Simulation summary

1. CInNbSc(10-10) (space group P6_3mc, No. 186), 11.3 Å slab: PBE work function Φ 3.36 eV
2. fluorite-type Al2Cu(110), 10.1 Å slab: PBE+D4 work function Φ 4.58 eV
3. Ru, (0001)-oriented slab, ≈9 Å thick, Ru → Ni substitution at the outermost Ru sites: PBE work function Φ 4.78 eV
4. AgCo(11-20) (space group P-6m2, No. 187), 5.4 Å slab: PBE work function Φ 4.26 eV
5. B6Sr(311) (space group Pm-3m, No. 221), 3.8 Å slab: PBEsol+D3 work function Φ 3.71 eV [observed: B6Sr (Pm-3m): work function 2.67 eV (thermionic emitter)]
6. BCV2, (110)-oriented slab, around 8 Å thick, {100} surface in the parent cubic setting: PBE work function Φ 4.56 eV
7. As2LaRu2(100) (space group I4/mmm, No. 139), 6.3 Å slab: r²SCAN work function Φ 4.05 eV
8. CoAsP (space group P21), (100) surface, 10.4 Å film: PBE work function Φ 4.94 eV
9. 3R-NbS2 (space group R3m), sheet, 1 layer: PBE+D3(BJ) work function Φ 6.07 eV
10. AgAu5(110) (space group C2/m, No. 12), 8.2 Å slab: r²SCAN work function Φ 4.81 eV
11. WC-type NNb(11-20), 5.9 Å slab: PBE work function Φ 4.01 eV [observed: NNb (phase not stated): work function 3.92 eV]
12. C3NbTaW(010) (space group Imm2, No. 44), 6.7 Å slab: RPBE work function Φ 3.58 eV
13. TiMoAl4 (space group C2/m), (001) surface, 6.0 Å film: r²SCAN work function Φ 4.19 eV
14. CN2NbTa2(010) (space group Amm2, No. 38), 4.6 Å slab: PBE work function Φ 4.37 eV
15. L10 FeNi(101), 10.1 Å slab: PBE work function Φ 4.75 eV
16. MnP-type PW(001), 6.2 Å slab: vdW-DF-cx work function Φ 5.01 eV
17. HfNbS4, sheet, under +1% of biaxial strain in its plane: PBEsol work function Φ 5.40 eV
18. Si4TiV(110) (space group F222, No. 22), 6.0 Å slab: AM05 work function Φ 4.01 eV
19. TiNbO4 (space group I-4m2), (100) surface, 3.9 Å film: HSEsol (remark: doubtful: this k-mesh is coarse for a metal) work function Φ 3.86 eV
20. GaSbSe2Te (space group R3m, No. 160), 2D form, 3 monolayers: r²SCAN (remark: doubtful) work function Φ 4.14 eV
21. W(110) (space group Im-3m, No. 229), 8.9 Å slab: PBE work function Φ 4.89 eV [observed: work function 4.87 eV (single crystal, (110) face, extrapolated to 0 K from 1845-2136 K, surface ionisation)]
22. B20 OsSi(001), 7.2 Å slab: PBE work function Φ 4.86 eV
23. ZrTiSi2 (space group Pmn21), (010) surface, 13.4 Å film: PBEsol work function Φ 2.65 eV
24. Te8TiW(110) (space group P422, No. 89), 9.1 Å slab: PBEsol work function Φ 4.01 eV